Calculated properties

Compound & System & Method & Remark & Result \\
\hline
adsorbed cyclo[CH(SiH3)CHCHCHCH] on the Si-terminated NiSi2(111) surface & - & detailed balance with unit sticking on rev-vdW-DF2 & this method missed its lab check on binding energies & log10 of the desorption rate constant in s⁻¹ (200 °C) 4.9; log10 of the desorption rate constant in s⁻¹ (300 °C) 7.2; log10 of the desorption rate constant in s⁻¹ (400 °C) 8.8 \\
a-InGaZnO4 at a low density of 5.24 g/cm³ & O atom (bonded to 1 In, 1 Ga and 1 Zn; 3.10 Å from the defect) at an O vacancy (charge 0; the missing O was bonded to 2 In and 1 Ga; nearest metals In at 2.4 Å, In at 2.5 Å, Ga at 3.1 Å, Ga at 3.4 Å and In at 3.5 Å) & r²SCAN & such values missed their lab check; a learned potential made the glass & quadrupole coupling C_Q of ¹⁷O 5.35 MHz; field-gradient asymmetry η 0.25 \\